Relaxed structures from a DFT study of SiH3SiH2 adsorbed on Si-terminated TaSi2(10-12) precovered with 15.7 F per nm²

They can include metastable forms and reference structures, such as a clean host or a free molecule. Learned potentials proposed many of the starting structures, and made any amorphous part.

A slab (F24H5Si62Ta27), relaxed in rev-vdW-DF2 with the first 45 atoms held:
118
Lattice="14.3049 0 0 -4.6427 10.6756 0 0 0 25" pbc="T T F"
Si 10.787 1.638 6
Si 6.519 2.264 6.038
Si -0.298 5.197 6
Si 9.74 5.822 6.038
Si 2.923 8.755 6
Si -1.344 9.381 6.038
Si 13.721 0.529 6.488
Si 2.636 4.087 6.488
Si 5.857 7.646 6.488
Ta 8.317 0.564 6.88
Si 4.068 1.101 6.86
Ta 11.538 4.123 6.88
Si 7.289 4.66 6.86
Ta 0.454 7.681 6.88
Si 10.509 8.218 6.86
Ta 0.257 3.004 7.31
Ta 3.478 6.563 7.31
Ta 6.698 10.121 7.31
Ta 1.67 0.107 7.74
Ta 4.891 3.665 7.74
Ta 8.112 7.224 7.74
Si 9.069 3.049 7.759
Si -2.015 6.607 7.759
Si 1.205 10.166 7.759
Si 12.182 1.921 8.132
Si 1.098 5.48 8.132
Si 4.319 9.038 8.132
Si 6.761 2.045 8.581
Si 2.493 2.671 8.62
Si 9.981 5.604 8.581
Si 5.714 6.229 8.62
Si -1.103 9.162 8.581
Si 8.935 9.788 8.62
Si 9.695 0.936 9.069
Si -1.389 4.494 9.069
Si 1.831 8.053 9.069
Si 0.042 1.508 9.442
Si 3.263 5.067 9.442
Si 6.483 8.625 9.442
Ta 4.291 0.971 9.461
Ta 7.512 4.53 9.461
Ta 10.733 8.088 9.461
Ta 10.536 3.411 9.891
Ta -0.548 6.97 9.891
Ta 2.672 10.528 9.891
Ta 11.942 0.505 10.347
Ta 0.842 4.085 10.302
Ta 4.07 7.65 10.312
Si 5.06 3.449 10.359
Si 8.229 7.008 10.371
Si -2.791 10.569 10.4
Si 8.217 2.309 10.659
Si 0.23 9.431 10.746
Si 11.351 5.892 10.78
Si 5.933 5.984 11.145
Si 2.821 2.534 11.207
Si 1.711 6.634 11.202
Si 12.752 3.045 11.258
Si 9.219 9.585 11.251
Si 4.909 10.21 11.255
Si 5.697 1.322 11.592
Si 8.959 4.928 11.613
Si -2.254 8.515 11.758
Ta 0.336 1.442 11.997
Ta 3.511 5.001 12.035
Ta 6.693 8.511 12.007
Si 2.346 9.053 12.05
Si 10.281 1.921 12.08
Si -0.836 5.439 12.083
Ta 6.706 3.68 12.352
Ta 3.43 0.371 12.5
Ta 9.722 7.352 12.464
Ta 7.861 0.905 12.789
Ta 0.003 7.914 12.84
Si 1.081 3.892 12.864
Ta 11.121 4.36 12.893
Si 12.323 0.342 12.97
Si 4.294 8.319 13.13
F 4.033 6.529 13.457
Si 4.602 2.607 13.646
H 0.337 1.042 13.814
F 3.715 4.066 14.034
F 6.965 5.145 14.029
Si 1.861 1.568 14.119
F 6.638 7.5 14.074
Si 9.077 9.225 14.136
H -2.06 10.645 14.11
Si 8.027 6.53 14.193
Si 12.088 2.363 14.342
Si 0.894 5.853 14.284
F 6.525 0.291 14.532
Si 11.188 7.024 14.529
F -1.534 7.642 14.531
Si 0.263 10.419 14.524
Si 8.114 2.988 14.584
F 9.493 3.912 14.654
F 0.737 8.798 14.728
F 8.727 1.427 14.798
F 11.621 5.401 14.806
F -4.014 9.933 14.977
F -0.824 2.64 15.142
F 4.986 2.383 15.222
F 2.201 6.126 15.196
F -0.14 5.387 15.432
F 8.103 9.063 15.426
Si 4.407 8.64 15.498
F 11.171 1.911 15.595
F 8.202 6.316 15.762
F 5.405 9.845 15.776
F 7.501 3.274 16.014
F 10.828 7.404 16.038
F -0.184 10.613 16.041
F 4.944 7.343 16.236
F 3.028 9.032 16.186
Si 1.749 2.135 16.432
H 1.49 3.595 16.507
H 0.643 1.325 17.006
H 3.06 1.791 17.033

A slab (F24H5Si62Ta27), relaxed in rev-vdW-DF2 with the first 45 atoms held:
118
Lattice="14.3049 0 0 -4.6427 10.6756 0 0 0 25" pbc="T T F"
Si 10.787 1.638 6
Si 6.519 2.264 6.038
Si -0.298 5.197 6
Si 9.74 5.822 6.038
Si 2.923 8.755 6
Si -1.344 9.381 6.038
Si 13.721 0.529 6.488
Si 2.636 4.087 6.488
Si 5.857 7.646 6.488
Ta 8.317 0.564 6.88
Si 4.068 1.101 6.86
Ta 11.538 4.123 6.88
Si 7.289 4.66 6.86
Ta 0.454 7.681 6.88
Si 10.509 8.218 6.86
Ta 0.257 3.004 7.31
Ta 3.478 6.563 7.31
Ta 6.698 10.121 7.31
Ta 1.67 0.107 7.74
Ta 4.891 3.665 7.74
Ta 8.112 7.224 7.74
Si 9.069 3.049 7.759
Si -2.015 6.607 7.759
Si 1.205 10.166 7.759
Si 12.182 1.921 8.132
Si 1.098 5.48 8.132
Si 4.319 9.038 8.132
Si 6.761 2.045 8.581
Si 2.493 2.671 8.62
Si 9.981 5.604 8.581
Si 5.714 6.229 8.62
Si -1.103 9.162 8.581
Si 8.935 9.788 8.62
Si 9.695 0.936 9.069
Si -1.389 4.494 9.069
Si 1.831 8.053 9.069
Si 0.042 1.508 9.442
Si 3.263 5.067 9.442
Si 6.483 8.625 9.442
Ta 4.291 0.971 9.461
Ta 7.512 4.53 9.461
Ta 10.733 8.088 9.461
Ta 10.536 3.411 9.891
Ta -0.548 6.97 9.891
Ta 2.672 10.528 9.891
Ta 11.921 0.515 10.289
Si 5.023 3.448 10.338
Ta 0.842 4.062 10.258
Ta 4.094 7.641 10.308
Si 8.284 7.007 10.387
Si -2.83 10.54 10.36
Si 8.166 2.34 10.719
Si 0.28 9.445 10.716
Si 11.351 5.922 10.758
Si 2.753 2.482 11.19
Si 12.792 3.093 11.237
Si 5.962 6.017 11.155
Si 1.734 6.657 11.203
Si 9.19 9.579 11.173
Si 4.934 10.254 11.257
Si 8.908 4.923 11.641
Si 5.643 1.391 11.674
Si -2.211 8.48 11.713
Ta 6.729 8.502 11.946
Ta 0.333 1.411 11.969
Ta 3.529 4.913 11.978
Si 10.309 1.935 12.094
Si -0.823 5.443 12.068
Si 2.478 9.065 12.138
Ta 3.29 0.254 12.421
Ta 6.615 3.842 12.412
Ta 9.789 7.401 12.552
Ta 0.142 7.936 12.839
Ta 7.882 0.974 12.874
Ta 11.141 4.403 12.863
Si 1.206 4.56 12.863
Si 4.441 7.767 12.865
Si 12.377 0.873 12.951
Si 0.897 10.281 13.492
F 0.743 3.061 13.606
Si 6.948 6.268 13.552
F 7.25 9.998 13.607
F 3.886 6.399 13.696
Si 4.557 9.748 14.003
Si -3.904 10.663 14.048
Si 3.841 3.428 14.074
F 9.608 9.183 14.081
F 3.346 1.807 14.164
F 8.496 6.687 14.22
F -2.342 10.088 14.357
F 5.427 3.111 14.476
Si 8.05 3.553 14.505
F 9.563 4.286 14.542
F -1.165 7.232 14.533
Si -2.418 6.108 14.641
F 6.347 0.435 14.719
F 10.744 7.301 14.68
F 12.148 1.406 14.752
F 8.607 1.968 14.809
Si 12.074 3.153 15.035
F 6.179 6.365 14.984
Si 1.313 7.663 15.251
F 0.398 0.529 15.512
F 3.287 3.942 15.479
F 2.831 8.149 15.576
F -0.788 3.349 15.688
F 1.277 6.138 15.768
F 7.57 3.903 15.986
F -2.275 5.784 16.203
F 11.078 3.01 16.281
F 0.469 8.486 16.35
Si 5.331 9.578 16.276
H 6.719 10.13 16.275
H 5.379 8.131 16.618
H 2.493 10.6 17.341
H 8.914 1.582 17.623
Si 8.563 0.138 17.704
H 4.175 10.301 19.082

A slab (F24H5Si62Ta27), relaxed in rev-vdW-DF2 with the first 45 atoms held:
118
Lattice="14.3049 0 0 -4.6427 10.6756 0 0 0 25" pbc="T T F"
Si 10.787 1.638 6
Si 6.519 2.264 6.038
Si -0.298 5.197 6
Si 9.74 5.822 6.038
Si 2.923 8.755 6
Si -1.344 9.381 6.038
Si 13.721 0.529 6.488
Si 2.636 4.087 6.488
Si 5.857 7.646 6.488
Ta 8.317 0.564 6.88
Si 4.068 1.101 6.86
Ta 11.538 4.123 6.88
Si 7.289 4.66 6.86
Ta 0.454 7.681 6.88
Si 10.509 8.218 6.86
Ta 0.257 3.004 7.31
Ta 3.478 6.563 7.31
Ta 6.698 10.121 7.31
Ta 1.67 0.107 7.74
Ta 4.891 3.665 7.74
Ta 8.112 7.224 7.74
Si 9.069 3.049 7.759
Si -2.015 6.607 7.759
Si 1.205 10.166 7.759
Si 12.182 1.921 8.132
Si 1.098 5.48 8.132
Si 4.319 9.038 8.132
Si 6.761 2.045 8.581
Si 2.493 2.671 8.62
Si 9.981 5.604 8.581
Si 5.714 6.229 8.62
Si -1.103 9.162 8.581
Si 8.935 9.788 8.62
Si 9.695 0.936 9.069
Si -1.389 4.494 9.069
Si 1.831 8.053 9.069
Si 0.042 1.508 9.442
Si 3.263 5.067 9.442
Si 6.483 8.625 9.442
Ta 4.291 0.971 9.461
Ta 7.512 4.53 9.461
Ta 10.733 8.088 9.461
Ta 10.536 3.411 9.891
Ta -0.548 6.97 9.891
Ta 2.672 10.528 9.891
Ta 11.929 0.513 10.329
Si 5.041 3.441 10.334
Ta 0.833 4.075 10.299
Si 8.23 7.01 10.329
Ta 4.072 7.636 10.298
Si -2.782 10.577 10.391
Si 8.19 2.325 10.714
Si 11.377 5.876 10.752
Si 0.268 9.451 10.789
Si 2.809 2.518 11.209
Si 5.918 6.026 11.172
Si 1.718 6.636 11.2
Si 9.191 9.601 11.239
Si 4.895 10.198 11.177
Si 12.752 3.049 11.273
Si 5.723 1.342 11.644
Si 8.975 4.91 11.579
Si -2.226 8.535 11.744
Ta 0.333 1.436 11.994
Ta 6.7 8.543 11.994
Si 10.283 1.913 12.082
Ta 3.512 5.004 12.068
Si -0.845 5.444 12.074
Si 2.437 8.988 12.081
Ta 6.658 3.809 12.316
Ta 9.753 7.35 12.34
Ta 3.422 0.348 12.493
Si 12.298 0.305 12.935
Ta 7.944 0.918 12.858
Si 1.034 3.865 12.861
Ta 11.077 4.376 12.904
Ta 0.016 7.891 12.857
Si 4.45 8.882 13.446
Si 7.705 6.114 13.499
F 3.889 6.293 13.462
Si 4.621 2.617 13.646
H 0.305 0.948 13.797
F 6.409 7.204 13.802
Si 1.83 1.471 14.133
F 3.572 3.895 14.103
H -2.151 10.535 14.054
Si 8.932 8.97 14.154
F 4.482 10.469 14.246
Si 11.987 2.288 14.315
Si 0.843 5.796 14.325
Si 11.122 6.983 14.473
F -1.613 7.624 14.525
Si 0.235 10.401 14.547
F 6.493 0.192 14.562
Si 7.858 3.501 14.612
F 9.495 3.972 14.591
F 8.281 1.881 14.794
F 11.593 5.382 14.807
F 0.66 8.758 14.758
F 9.966 9.889 15.016
F 8.028 5.956 15.096
F 5.082 2.309 15.187
F -0.971 2.522 15.197
F 2.113 5.958 15.298
F 7.878 8.69 15.335
F -0.253 5.317 15.408
F 10.975 1.776 15.467
Si 4.374 8.083 15.713
F 4.781 6.588 16.041
F 10.668 7.359 15.96
F -0.261 10.597 16.05
F 7.388 3.726 16.111
F 2.932 8.388 16.312
Si 1.714 2.073 16.434
H 1.229 3.473 16.493
F 5.383 9.027 16.497
H 3.087 1.955 16.979
H 0.77 1.111 17.061

A slab (F24H5Si62Ta27), relaxed in rev-vdW-DF2 with the first 45 atoms held:
118
Lattice="14.3049 0 0 -4.6427 10.6756 0 0 0 25" pbc="T T F"
Si 10.787 1.638 6
Si 6.519 2.264 6.038
Si -0.298 5.197 6
Si 9.74 5.822 6.038
Si 2.923 8.755 6
Si -1.344 9.381 6.038
Si 13.721 0.529 6.488
Si 2.636 4.087 6.488
Si 5.857 7.646 6.488
Ta 8.317 0.564 6.88
Si 4.068 1.101 6.86
Ta 11.538 4.123 6.88
Si 7.289 4.66 6.86
Ta 0.454 7.681 6.88
Si 10.509 8.218 6.86
Ta 0.257 3.004 7.31
Ta 3.478 6.563 7.31
Ta 6.698 10.121 7.31
Ta 1.67 0.107 7.74
Ta 4.891 3.665 7.74
Ta 8.112 7.224 7.74
Si 9.069 3.049 7.759
Si -2.015 6.607 7.759
Si 1.205 10.166 7.759
Si 12.182 1.921 8.132
Si 1.098 5.48 8.132
Si 4.319 9.038 8.132
Si 6.761 2.045 8.581
Si 2.493 2.671 8.62
Si 9.981 5.604 8.581
Si 5.714 6.229 8.62
Si -1.103 9.162 8.581
Si 8.935 9.788 8.62
Si 9.695 0.936 9.069
Si -1.389 4.494 9.069
Si 1.831 8.053 9.069
Si 0.042 1.508 9.442
Si 3.263 5.067 9.442
Si 6.483 8.625 9.442
Ta 4.291 0.971 9.461
Ta 7.512 4.53 9.461
Ta 10.733 8.088 9.461
Ta 10.536 3.411 9.891
Ta -0.548 6.97 9.891
Ta 2.672 10.528 9.891
Ta 0.824 4.046 10.228
Ta 11.942 0.528 10.318
Si 8.271 7.016 10.345
Ta 4.067 7.657 10.278
Si 5.036 3.455 10.361
Si -2.79 10.541 10.373
Si 8.164 2.291 10.703
Si 11.401 5.896 10.744
Si 0.302 9.454 10.758
Si 9.216 9.598 11.128
Si 2.745 2.481 11.206
Si 12.77 3.069 11.235
Si 1.689 6.638 11.191
Si 4.922 10.163 11.217
Si 5.964 6.079 11.272
Si 8.962 4.951 11.63
Si 5.683 1.379 11.68
Si -2.158 8.482 11.691
Ta 0.331 1.36 11.948
Ta 6.766 8.511 11.979
Si 10.246 1.94 12.15
Ta 3.508 4.992 12.072
Si -0.767 5.477 12.104
Si 2.453 9.015 12.074
Ta 6.624 3.851 12.381
Ta 9.835 7.399 12.398
Ta 3.411 0.257 12.465
Si 1.218 4.206 12.721
Ta 7.91 0.806 12.88
Ta 11.14 4.417 12.888
Si 4.318 7.519 12.853
Ta 0.114 7.951 12.867
Si 12.333 0.825 13.002
F 0.77 2.838 13.611
F 7.868 7.212 13.576
F 7.336 9.869 13.565
Si 8.643 3.214 13.727
F 3.658 2.018 14.004
Si 4.588 3.574 14.049
Si -3.985 10.578 14.03
F 9.745 8.987 14.074
Si 6.979 5.641 14.207
F 1.334 6.773 14.324
Si 2.629 5.632 14.449
Si 4.235 9.472 14.358
F -2.399 10.184 14.42
Si -2.91 6.897 14.496
Si 0.293 10.54 14.534
F 6.449 0.568 14.607
Si 12.059 2.536 14.576
F 9.703 4.174 14.626
F -1.364 7.572 14.561
F 5.797 6.548 14.823
F 0.687 8.964 14.835
F 8.536 1.978 14.863
F 11.941 5.362 14.852
F 1.726 4.556 15.291
F 5.561 9.594 15.263
F 0.159 0.369 15.474
F -0.969 2.945 15.462
F 7.92 5.592 15.509
F 3.174 9.033 15.491
F 11.025 2.037 15.706
F 3.389 6.321 15.677
F 10.85 7.37 15.917
F 4.392 0.283 15.976
Si 4.867 3.513 16.418
H 5.961 2.504 16.58
H 2.063 2.029 16.756
H 5.425 4.833 16.829
Si 2.942 2.869 17.615
H 2.21 4.076 18.087
H 3.407 2.071 18.788

A slab (F24H5Si62Ta27), relaxed in rev-vdW-DF2 with the first 45 atoms held:
118
Lattice="14.3049 0 0 -4.6427 10.6756 0 0 0 25" pbc="T T F"
Si 10.787 1.638 6
Si 6.519 2.264 6.038
Si -0.298 5.197 6
Si 9.74 5.822 6.038
Si 2.923 8.755 6
Si -1.344 9.381 6.038
Si 13.721 0.529 6.488
Si 2.636 4.087 6.488
Si 5.857 7.646 6.488
Ta 8.317 0.564 6.88
Si 4.068 1.101 6.86
Ta 11.538 4.123 6.88
Si 7.289 4.66 6.86
Ta 0.454 7.681 6.88
Si 10.509 8.218 6.86
Ta 0.257 3.004 7.31
Ta 3.478 6.563 7.31
Ta 6.698 10.121 7.31
Ta 1.67 0.107 7.74
Ta 4.891 3.665 7.74
Ta 8.112 7.224 7.74
Si 9.069 3.049 7.759
Si -2.015 6.607 7.759
Si 1.205 10.166 7.759
Si 12.182 1.921 8.132
Si 1.098 5.48 8.132
Si 4.319 9.038 8.132
Si 6.761 2.045 8.581
Si 2.493 2.671 8.62
Si 9.981 5.604 8.581
Si 5.714 6.229 8.62
Si -1.103 9.162 8.581
Si 8.935 9.788 8.62
Si 9.695 0.936 9.069
Si -1.389 4.494 9.069
Si 1.831 8.053 9.069
Si 0.042 1.508 9.442
Si 3.263 5.067 9.442
Si 6.483 8.625 9.442
Ta 4.291 0.971 9.461
Ta 7.512 4.53 9.461
Ta 10.733 8.088 9.461
Ta 10.536 3.411 9.891
Ta -0.548 6.97 9.891
Ta 2.672 10.528 9.891
Ta 11.941 0.513 10.317
Si 5.039 3.433 10.345
Ta 0.848 4.085 10.311
Si 8.252 7.02 10.331
Ta 4.065 7.635 10.28
Si -2.786 10.572 10.388
Si 8.178 2.344 10.753
Si 11.361 5.885 10.766
Si 0.286 9.451 10.786
Si 5.915 6.022 11.123
Si 4.907 10.168 11.149
Si 2.805 2.499 11.197
Si 1.712 6.654 11.188
Si 12.767 3.057 11.258
Si 9.217 9.597 11.255
Si 5.736 1.332 11.648
Si 8.907 4.961 11.664
Si -2.243 8.505 11.719
Ta 0.341 1.428 11.996
Ta 3.485 4.987 12.014
Ta 6.744 8.498 11.975
Si 10.295 1.89 12.077
Si -0.845 5.455 12.072
Si 2.462 8.962 12.106
Ta 6.572 3.817 12.386
Ta 9.736 7.366 12.448
Ta 3.414 0.338 12.504
Ta 7.961 0.821 12.85
Ta 0.015 7.908 12.843
Si 12.294 0.35 12.908
Si 0.964 3.856 12.88
Ta 11.103 4.382 12.879
Si 7.197 6.324 13.289
F 3.953 6.455 13.395
Si 4.531 8.329 13.496
Si 4.533 2.549 13.601
H 0.3 0.903 13.793
F 3.577 3.95 14.004
F 6.099 5.343 14.15
F 4.459 10.241 14.058
H -2.163 10.522 14.087
Si 1.812 1.434 14.153
Si 8.706 9.038 14.176
Si 12.053 2.334 14.312
Si 0.882 5.807 14.29
Si 8.024 3.37 14.532
F 9.605 3.957 14.543
F 8.372 6.22 14.471
Si 11.196 7.052 14.536
Si 0.267 10.396 14.541
F 6.514 0.229 14.569
F -1.545 7.682 14.56
F 0.716 8.765 14.743
F 8.45 1.783 14.82
F 11.63 5.436 14.8
F 9.648 9.965 15.132
F 5.038 2.368 15.151
F -0.903 2.573 15.192
F 2.196 5.994 15.208
F 7.643 8.584 15.308
F -0.18 5.403 15.438
F 11.068 1.795 15.476
Si 4.298 8.145 15.859
F 7.547 3.826 15.976
F 10.752 7.417 16.026
F -0.221 10.598 16.046
Si 1.714 2.06 16.446
F 4.753 6.712 16.376
F 2.835 8.457 16.404
H 1.334 3.495 16.48
F 5.242 9.221 16.548
H 3.072 1.858 17.005
H 0.701 1.179 17.084

A slab (F24H5Si62Ta27), relaxed in rev-vdW-DF2 with the first 45 atoms held:
118
Lattice="14.3049 0 0 -4.6427 10.6756 0 0 0 25" pbc="T T F"
Si 10.787 1.638 6
Si 6.519 2.264 6.038
Si -0.298 5.197 6
Si 9.74 5.822 6.038
Si 2.923 8.755 6
Si -1.344 9.381 6.038
Si 13.721 0.529 6.488
Si 2.636 4.087 6.488
Si 5.857 7.646 6.488
Ta 8.317 0.564 6.88
Si 4.068 1.101 6.86
Ta 11.538 4.123 6.88
Si 7.289 4.66 6.86
Ta 0.454 7.681 6.88
Si 10.509 8.218 6.86
Ta 0.257 3.004 7.31
Ta 3.478 6.563 7.31
Ta 6.698 10.121 7.31
Ta 1.67 0.107 7.74
Ta 4.891 3.665 7.74
Ta 8.112 7.224 7.74
Si 9.069 3.049 7.759
Si -2.015 6.607 7.759
Si 1.205 10.166 7.759
Si 12.182 1.921 8.132
Si 1.098 5.48 8.132
Si 4.319 9.038 8.132
Si 6.761 2.045 8.581
Si 2.493 2.671 8.62
Si 9.981 5.604 8.581
Si 5.714 6.229 8.62
Si -1.103 9.162 8.581
Si 8.935 9.788 8.62
Si 9.695 0.936 9.069
Si -1.389 4.494 9.069
Si 1.831 8.053 9.069
Si 0.042 1.508 9.442
Si 3.263 5.067 9.442
Si 6.483 8.625 9.442
Ta 4.291 0.971 9.461
Ta 7.512 4.53 9.461
Ta 10.733 8.088 9.461
Ta 10.536 3.411 9.891
Ta -0.548 6.97 9.891
Ta 2.672 10.528 9.891
Ta 11.943 0.517 10.341
Ta 0.87 4.03 10.295
Si 8.268 7 10.281
Ta 4.059 7.657 10.321
Si 5.047 3.444 10.365
Si -2.793 10.573 10.407
Si 8.126 2.32 10.703
Si 11.401 5.824 10.666
Si 0.357 9.449 10.673
Si 5.95 5.966 11.118
Si 9.224 9.557 11.09
Si 1.667 6.697 11.227
Si 2.745 2.412 11.261
Si 12.81 2.957 11.313
Si 4.951 10.213 11.254
Si 8.905 4.893 11.611
Si -2.169 8.451 11.605
Si 5.64 1.35 11.74
Si 10.177 1.92 11.994
Ta 3.517 5.068 11.993
Ta 6.725 8.508 12.012
Si 2.462 9.062 12.03
Si -0.734 5.48 12.093
Ta 0.26 1.248 12.334
Ta 3.465 0.156 12.45
Ta 9.76 7.226 12.431
Ta 6.604 3.814 12.5
Ta 7.855 0.818 12.775
Ta 0.032 8.051 12.798
Si 1.259 4.404 12.894
Ta 11.086 4.488 12.889
Si 4.583 7.36 12.893
Si 7.364 6.311 13.14
Si 4.267 3.016 13.301
Si 8.54 9.857 13.302
Si -2.3 6.801 13.523
F 1.215 2.866 13.625
Si 8.913 3.172 13.739
F 0.037 9.775 13.937
H 10.557 7.643 14.082
Si 5.838 9.783 14.088
F 11.004 0.649 14.214
H 6.009 3.51 14.212
Si 2.665 6.032 14.304
F 11.745 3.048 14.397
H 11.752 5.44 14.44
F 1.577 7.343 14.407
F 4.032 7.766 14.443
F 4.216 10.353 14.357
F 2.967 0.673 14.481
Si 1.314 0.263 14.604
F 1.2 5.024 14.618
Si 9.32 5.625 14.608
Si 13.149 2.122 14.675
F -1.298 7.49 14.689
F 6.62 0.863 14.864
F 3.943 2.846 14.887
F 8.729 9.565 14.908
Si 7.05 4.714 15.027
F -3.028 9.453 15.135
F 9.124 2.476 15.219
F -0.423 3.356 15.407
F 6.055 9.171 15.544
F 6.004 5.788 15.661
F 3.193 5.806 15.782
F 12.659 1.273 15.935
H 9.781 6.126 15.945
F 1.018 1.073 15.954
H 7.227 3.776 16.171
Si 6.418 0.249 16.345
F 2.097 9.395 16.293
F 4.931 0.506 16.752
F 7.399 1.003 17.301

A slab (F24Si60Ta27), relaxed in rev-vdW-DF2 with the first 45 atoms held:
111
Lattice="14.3049 0 0 -4.6427 10.6756 0 0 0 25" pbc="T T F"
Si 10.787 1.638 6
Si 6.519 2.264 6.038
Si -0.298 5.197 6
Si 9.74 5.822 6.038
Si 2.923 8.755 6
Si -1.344 9.381 6.038
Si 13.721 0.529 6.488
Si 2.636 4.087 6.488
Si 5.857 7.646 6.488
Ta 8.317 0.564 6.88
Si 4.068 1.101 6.86
Ta 11.538 4.123 6.88
Si 7.289 4.66 6.86
Ta 0.454 7.681 6.88
Si 10.509 8.218 6.86
Ta 0.257 3.004 7.31
Ta 3.478 6.563 7.31
Ta 6.698 10.121 7.31
Ta 1.67 0.107 7.74
Ta 4.891 3.665 7.74
Ta 8.112 7.224 7.74
Si 9.069 3.049 7.759
Si -2.015 6.607 7.759
Si 1.205 10.166 7.759
Si 12.182 1.921 8.132
Si 1.098 5.48 8.132
Si 4.319 9.038 8.132
Si 6.761 2.045 8.581
Si 2.493 2.671 8.62
Si 9.981 5.604 8.581
Si 5.714 6.229 8.62
Si -1.103 9.162 8.581
Si 8.935 9.788 8.62
Si 9.695 0.936 9.069
Si -1.389 4.494 9.069
Si 1.831 8.053 9.069
Si 0.042 1.508 9.442
Si 3.263 5.067 9.442
Si 6.483 8.625 9.442
Ta 4.291 0.971 9.461
Ta 7.512 4.53 9.461
Ta 10.733 8.088 9.461
Ta 10.536 3.411 9.891
Ta -0.548 6.97 9.891
Ta 2.672 10.528 9.891
Ta 11.914 0.515 10.301
Si 5.023 3.445 10.337
Ta 0.843 4.063 10.259
Ta 4.095 7.62 10.292
Si 8.287 7.007 10.385
Si -2.832 10.541 10.362
Si 8.168 2.34 10.713
Si 0.279 9.446 10.717
Si 11.351 5.923 10.758
Si 5.975 6.015 11.147
Si 2.746 2.481 11.19
Si 12.79 3.093 11.238
Si 1.738 6.667 11.211
Si 9.185 9.58 11.174
Si 4.9 10.247 11.288
Si 8.907 4.922 11.642
Si 5.635 1.388 11.678
Si -2.2 8.477 11.717
Ta 6.728 8.5 11.938
Ta 0.324 1.411 11.971
Ta 3.528 4.915 11.98
Si 10.306 1.945 12.103
Si -0.822 5.447 12.066
Si 2.52 9.094 12.146
Ta 3.29 0.255 12.422
Ta 6.61 3.843 12.42
Ta 9.794 7.404 12.545
Si 4.468 7.7 12.848
Ta 7.884 1.025 12.906
Ta 11.141 4.406 12.865
Si 1.203 4.559 12.864
Ta 0.164 7.949 12.856
Si 12.367 0.843 12.969
Si 0.894 10.289 13.504
F 0.739 3.061 13.607
Si 6.915 6.268 13.577
F 7.23 9.977 13.632
F 3.871 6.388 13.725
Si 4.496 9.725 13.84
Si -3.9 10.662 14.049
Si 3.838 3.423 14.076
F 9.615 9.181 14.076
F 3.341 1.805 14.165
F 8.478 6.71 14.197
F -2.338 10.085 14.355
F 5.424 3.105 14.478
Si 8.038 3.604 14.534
F 9.557 4.319 14.548
F -1.136 7.215 14.537
Si -2.403 6.105 14.643
F 6.319 0.458 14.732
F 10.755 7.297 14.666
F 12.12 1.387 14.762
F 8.563 2.011 14.835
Si 12.054 3.137 15.037
F 6.171 6.432 15.014
Si 1.373 7.74 15.268
F 0.403 0.531 15.51
F 3.282 3.939 15.478
F 2.87 8.286 15.576
F -0.805 3.33 15.683
F 1.392 6.209 15.766
F 7.56 3.984 16.004
F -2.271 5.784 16.204
F 11.053 3.015 16.278
F 0.486 8.523 16.357
